Simulation summary

According to DFT-r2SCAN, YNi2Ga3 in P6/mmm, no. 191 has an E_form of -0.60 eV/atom.
At the rev-vdW-DF2 level, TlCdO2Cl in P21/m, no. 11 (ISPIN = 1) shows an E_form of -0.87 eV/atom.
According to DFT-r2SCAN, CsCl-type HfOs has an E_form of -0.77 eV/atom. Experimentally, it has a formation enthalpy of -93.4 kJ/mol, or -0.484 eV/atom.
At the DFT-PBE level, FeSi-type OsSi in P213 shows an E_form of -0.35 eV/atom. Experimentally, it has a formation enthalpy of -65.2 kJ/mol (298 K).
According to DFT-r2SCAN, Zr2Cu3Be in P63/mmc has an E_form of -0.13 eV/atom.
At the DFT-r2SCAN level, LaIrGe in P213 shows an E_form of -0.94 eV/atom.
According to DFT-r2SCAN, NaFe2CuAs2 in P4/nmm, no. 129 has an E_form of -0.19 eV/atom.
According to DFT-r2SCAN, NaSr3BiO6 in R-3c, no. 167 has an E_form of -2.33 eV/atom.
According to DFT-r2SCAN, RaBaFe2O5 in Immm, no. 71 has an E_form of -2.21 eV/atom.
At the rev-vdW-DF2 level, AgAuCl4 in P4/mbm, no. 127 shows an E_form of -0.42 eV/atom.
According to DFT-r2SCAN, Pd2B in Pnnm, no. 58 has an E_form of -0.28 eV/atom.
At the DFT-r2SCAN level, BeB2 in F-43m, no. 216 shows an E_form of -0.01 eV/atom. Measurements on BeB2 (phase not stated) find a formation enthalpy of -15.5 kcal/mol (298 K).
At the r²SCAN+U level, Mn5F14 in P-1, no. 2 shows an E_form of -2.78 eV/atom.
At the r²SCAN+U level, LaMn2AsF4 in I-4m2, no. 119 shows an E_form of -2.66 eV/atom.
At the DFT-PBE level, ReCo in Pmma, no. 51 shows an E_form of -0.08 eV/atom.
At the DFT-r2SCAN level, Mn4Fe11Ga5 in P4/m shows an E_form of -0.11 eV/atom.
According to r²SCAN+rVV10, Li2AgAs in P63/mmc, no. 194 has an E_form of -0.54 eV/atom.
At the DFT-PBE level, CaPd5 in P6/mmm shows an E_form of -0.37 eV/atom.
At the rev-vdW-DF2 level, PtSnBr6 in R3, no. 146 shows an E_form of -0.45 eV/atom.
According to DFT-r2SCAN, GdBeSi in P63/mmc, no. 194 has an E_form of -0.66 eV/atom.
According to DFT-r2SCAN, KCu3Si4O12 in C2/m has an E_form of -2.19 eV/atom.
At the DFT-PBE level, Hf2GeH4 in I4/mcm, no. 140 shows an E_form of -0.26 eV/atom.
According to r²SCAN+rVV10, Ta3BN in Pnma, no. 62 has an E_form of -0.98 eV/atom.
At the DFT-r2SCAN level, La3Pd3SbP2 in Cmcm, no. 63 shows an E_form of -1.36 eV/atom.
At the r²SCAN+rVV10 level, BaGa2SnSe6 in P1 shows an E_form of -1.00 eV/atom.
According to DFT-PBE, CuS in F-43m has an E_form of -0.20 eV/atom. Measurements on CuS (P63/mmc) find a formation enthalpy of -53.1 kJ/mol (298 K).
According to DFT-r2SCAN, MgIO4(IO3) in C2 has an E_form of -0.76 eV/atom.
At the DFT-PBEsol level, double perovskite Sr2YTaO6 shows an E_form of -3.26 eV/atom.
According to r²SCAN+U+rVV10, TiV2I6 in P-31m, no. 162 has an E_form of -0.86 eV/atom.
According to DFT-r2SCAN, Ba2CoRuO6 in R3m, no. 160 has an E_form of -2.05 eV/atom.
At the DFT-r2SCAN level, RbKNiP2 in Cmcm, no. 63 shows an E_form of -0.59 eV/atom.
At the r²SCAN+U level, Cs3Cr2Br2Cl7 in Cm, no. 8 shows an E_form of -1.77 eV/atom.